DFT results

Calculations on BaFeCoP₂ (C2, no. 5) with r2SCAN meta-GGA yield a calculated band gap of 0.0 eV.
With HSE06 hybrid DFT, we obtain for NbCo₂Pb (Fm3̄m, no. 225) a calculated band gap of 0.0 eV.
With SCAN+rVV10, we obtain for Hf2CN4 (P-3m1) (+2% biaxial strain in the (0001) plane) a calculated band gap of 2.7 eV.
With MS-B86bl, we obtain for BaYCu₂Pb₂ (P3̄m1, no. 164) a calculated band gap of 0.0 eV.
Calculations on α-MoO3 (Pnma) with HSE06 hybrid DFT yield a calculated band gap of 3.0 eV. Measurements on MoO3 (Pnma) find a band gap of 2.9 eV (crystalline).
Calculations on BaGa₂Se₄ (Cccm, no. 66) (under biaxial strain of +2.25% in the (010) plane) with SCAN yield a calculated band gap of 2.1 eV.
Calculations on AlPGeS (P3m1, no. 156) (in the unit cell of AlPSiS) with HLE16 yield a calculated band gap of 2.0 eV.
Calculations on dimagnesium tricarbide (Mg₂C₃) (Pnnm, no. 58) (under biaxial strain of -2% in the (001) plane) with HSE06 hybrid DFT yield a calculated band gap of 2.7 eV.
With r2SCAN meta-GGA, we obtain for W₂Ru₅Pt (Amm2, no. 38) a calculated band gap of 0.0 eV.
Calculations on B8 beryllium selenide (under an applied pressure of 6 GPa) with evGW0@r2SCAN yield a calculated band gap of 1.0 eV. When BeSe (F-43m) at ambient pressure is measured, the band gap is 4.0 eV.
Calculations on FeCo₄Ga₃ (P4/mmm, no. 123) with PBEsol+SOC yield a calculated band gap of 0.0 eV.
With HSE06 hybrid DFT, we obtain for GaAl₂BSb₄ (Imm2, no. 44) a calculated band gap of 0.0 eV.
With GFN1-xTB (tight binding), we obtain for ordered Ge₂.₅Si₂.₅C₂ (R3m, no. 160) (under an applied pressure of 6 GPa) a calculated band gap of 0.0 eV.
With vdW-DF2, we obtain for SeO₂Cl₂ (Fdd2, no. 43) a calculated band gap of 0.7 eV.
Calculations on Sn₂HfS₄Se₂ (C2/m, no. 12) with HSE06+D3(BJ) yield a calculated band gap of 1.1 eV.
With r2SCAN meta-GGA, we obtain for Ag₃BiTe₄ (C2/m, no. 12) a calculated band gap of 0.0 eV.
Calculations on CrPt₅ (P4/mmm, no. 123) (under biaxial strain of +0.5% in the (001) plane) with vdW-DF2 yield a calculated band gap of 0.0 eV.
With PBEsol+SOC, we obtain for LaGaH₄F₂ (I4/mmm, no. 139) a calculated band gap of 1.7 eV.
Calculations on Cu₂ZnSi₂ (C2/m, no. 12) (under biaxial strain of +2% in the (001) plane) with HSE06 hybrid DFT yield a calculated band gap of 0.0 eV.
With HSE06 hybrid DFT, we obtain for K₂Sb₂SSe₃ (P1, no. 1) (under an applied pressure of 2 GPa) a calculated band gap of 1.7 eV.
Calculations on C₂H₆Ca (P2₁/c, no. 14) with r2SCAN+D3(BJ) yield a calculated band gap of 3.7 eV.
Calculations on CrCu₂ZnN (P4/mmm, no. 123) (under biaxial strain of -3% in the (001) plane) with HSE06 hybrid DFT yield a calculated band gap of 0.0 eV.
With HSE06+D3(BJ), we obtain for NbWMoSe₆ (Cm, no. 8) (under an applied pressure of 1 GPa) a calculated band gap of 0.0 eV.
Calculations on CdHg₃S₃Te (R3m, no. 160) with r2SCAN meta-GGA (remark: doubtful: so small a gap may close between the k-points) yield a calculated band gap of 0.0 eV.